Simulation summary

We ran r2SCAN meta-GGA on monoclinic MgPd4Pt2 (C2/m) and found that its main component Vzz of the EFG tensor at Pt is -3.25 ×10²¹ V/m² and its (Vxx − Vyy)/Vzz at the Pt site is 0.17.
We ran r2SCAN meta-GGA on Sr2AuGa7 (P-4m2) and found that its main component Vzz of the EFG tensor at Au is -12.8 ×10²¹ V/m² and its (Vxx − Vyy)/Vzz at the Au site is 0.00.
We ran r2SCAN meta-GGA on tetragonal HgThV2O8 (I-4m2) and found that its main component Vzz of the EFG tensor at Hg is 10.2 ×10²¹ V/m², its (Vxx − Vyy)/Vzz at the Hg site is 0.00, its magnitude of the Hg quadrupole coupling constant is 95.0 MHz and its highest pure quadrupole resonance frequency of mercury is 47.5 MHz.
We ran r2SCAN meta-GGA on orthorhombic SrPdPtIn5 (Imm2) and found that its main component Vzz of the EFG tensor at Pt is 4.82 ×10²¹ V/m² and its (Vxx − Vyy)/Vzz at the Pt site is 0.32.
When tetragonal CaPtGaAl2 (I4mm) is calculated with r2SCAN meta-GGA, the main component Vzz of the EFG tensor at Pt is -8.30 ×10²¹ V/m² and the (Vxx − Vyy)/Vzz at the Pt site is 0.00.
We ran r2SCAN meta-GGA on Y3Ru2Hg (P4/mmm) and found that its main component Vzz of the EFG tensor at Hg is -6.51 ×10²¹ V/m² and its (Vxx − Vyy)/Vzz at the Hg site is 0.00.
We ran r2SCAN meta-GGA on monoclinic La6PdAu2N (P2_1/c) and found that its main component Vzz of the EFG tensor at Au is 16.4 ×10²¹ V/m², its (Vxx − Vyy)/Vzz at the Au site is 0.84, its magnitude of the Au quadrupole coupling constant is 217 MHz and its highest pure quadrupole resonance frequency of gold is 121 MHz.
We ran r2SCAN meta-GGA on tetragonal IrZnSn (P4/nmm) and found that its main component Vzz of the EFG tensor at Ir is 3.78 ×10²¹ V/m², its (Vxx − Vyy)/Vzz at the Ir site is 0.00, its magnitude of the Ir quadrupole coupling constant is 74.5 MHz and its highest pure quadrupole resonance frequency of iridium is 37.2 MHz.
When tetragonal LaAuH (P4/nmm) is calculated with r2SCAN meta-GGA, the main component Vzz of the EFG tensor at Au is -4.79 ×10²¹ V/m² and the (Vxx − Vyy)/Vzz at the Au site is 0.00.
When monoclinic Ni2PdPt2 (C2/m) is calculated with r2SCAN meta-GGA, the main component Vzz of the EFG tensor at Ni is -2.54 ×10²¹ V/m².
We ran r²SCAN+rVV10 on monoclinic IrHBr4 (C2/c) and found that its main component Vzz of the EFG tensor at Ir is 4.72 ×10²¹ V/m², its (Vxx − Vyy)/Vzz at the Ir site is 0.16, its magnitude of the Ir quadrupole coupling constant is 93.2 MHz and its highest pure quadrupole resonance frequency of iridium is 46.8 MHz.
When rhombohedral La3Rh7Au2 (R-3m) is calculated with r2SCAN meta-GGA, the main component Vzz of the EFG tensor at Au is -30.2 ×10²¹ V/m², the (Vxx − Vyy)/Vzz at the Au site is 0.00, the magnitude of the Au quadrupole coupling constant is 399 MHz and the highest pure quadrupole resonance frequency of gold is 199 MHz.
We ran r2SCAN meta-GGA on hexagonal BaMgZn (P-62m) and found that its main component Vzz of the EFG tensor at Ba is 4.10 ×10²¹ V/m², its (Vxx − Vyy)/Vzz at the Ba site is 0.17, its magnitude of the Ba quadrupole coupling constant is 23.4 MHz and its highest pure quadrupole resonance frequency of barium is 11.8 MHz.
We ran r2SCAN meta-GGA on tetragonal TaV5Pt2 (P-4m2) and found that its main component Vzz of the EFG tensor at Pt is -2.81 ×10²¹ V/m² and its (Vxx − Vyy)/Vzz at the Pt site is 0.37.
When orthorhombic PdPtCuGa (Pmmm) is calculated with r2SCAN meta-GGA, the main component Vzz of the EFG tensor at Pt is -19.4 ×10²¹ V/m² and the (Vxx − Vyy)/Vzz at the Pt site is 0.54.
We ran r2SCAN meta-GGA on hexagonal SrPt3Sn2 (P6/mmm) and found that its main component Vzz of the EFG tensor at Pt is 1.63 ×10²¹ V/m² and its (Vxx − Vyy)/Vzz at the Pt site is 0.85.
We ran r²SCAN+rVV10 on CsHgAuSe2 (Cmme) and found that its main component Vzz of the EFG tensor at Hg is 6.19 ×10²¹ V/m² and its (Vxx − Vyy)/Vzz at the Hg site is 0.26.
When rhombohedral Y4Ag2AuAl (R-3m) is calculated with r2SCAN meta-GGA, the main component Vzz of the EFG tensor at Au is 4.73 ×10²¹ V/m², the (Vxx − Vyy)/Vzz at the Au site is 0.00, the magnitude of the Au quadrupole coupling constant is 62.6 MHz and the highest pure quadrupole resonance frequency of gold is 31.3 MHz.
We ran r2SCAN meta-GGA on monoclinic Y8RhAu2 (C2/m) and found that its main component Vzz of the EFG tensor at Au is -20.6 ×10²¹ V/m², its (Vxx − Vyy)/Vzz at the Au site is 0.59, its magnitude of the Au quadrupole coupling constant is 272 MHz and its highest pure quadrupole resonance frequency of gold is 144 MHz.
When tetragonal Fe4Pd5Pt4 (I4/m) is calculated with r2SCAN meta-GGA, the main component Vzz of the EFG tensor at Pt is 4.40 ×10²¹ V/m² and the (Vxx − Vyy)/Vzz at the Pt site is 0.13.
When hexagonal LaYCo8B2 (P6/mmm) is calculated with r2SCAN meta-GGA, the main component Vzz of the EFG tensor at La is 7.53 ×10²¹ V/m², the (Vxx − Vyy)/Vzz at the La site is 0.03, the magnitude of the La quadrupole coupling constant is 37.5 MHz, the highest pure quadrupole resonance frequency of lanthanum is 8.04 MHz, the main component Vzz of the EFG tensor at Y is 8.66 ×10²¹ V/m² and the (Vxx − Vyy)/Vzz at the Y site is 0.21.
We ran r2SCAN meta-GGA on orthorhombic Ca2Pt4Zn5 (Fmmm) and found that its main component Vzz of the EFG tensor at Pt is -8.56 ×10²¹ V/m² and its (Vxx − Vyy)/Vzz at the Pt site is 0.05.
We ran r2SCAN meta-GGA on orthorhombic PuRhHg (Cmcm) and found that its main component Vzz of the EFG tensor at Hg is -26.1 ×10²¹ V/m², its (Vxx − Vyy)/Vzz at the Hg site is 0.13, its magnitude of the Hg quadrupole coupling constant is 244 MHz and its highest pure quadrupole resonance frequency of mercury is 122 MHz.
When orthorhombic Y3Mg2RuIr2Zn (Amm2) is calculated with r2SCAN meta-GGA, the main component Vzz of the EFG tensor at Ir is 14.0 ×10²¹ V/m², the (Vxx − Vyy)/Vzz at the Ir site is 0.63, the magnitude of the Ir quadrupole coupling constant is 276 MHz and the highest pure quadrupole resonance frequency of iridium is 147 MHz.